Simulation summary

compound & symmetry & case & functional & remark & surface energy [J/m²] \\
\hline
strontium disilicide (SrSi$_{2}$) & No. 166 & (11$\bar{2}$0) facet, 7.8 Å thick layer & DFT (PBE) & doubtful: it includes the strain energy of another functional's geometry & 0.92 \\
AlN & Fm-3m & (110) surface, 5.7 Å film & DFT (PBE) & - & 3.17 \\
HgZrS$_{3}$ (11$\bar{2}$0) & No. 167 & 9.9 Å thick layer & MACE-MPA-0 (machine-learned potential) & - & 0.29 \\
WMo$_{3}$N$_{2}$ (100) & No. 44 & 4.2 Å thick layer & MACE-MPA-0 (machine-learned potential) & - & 2.02 \\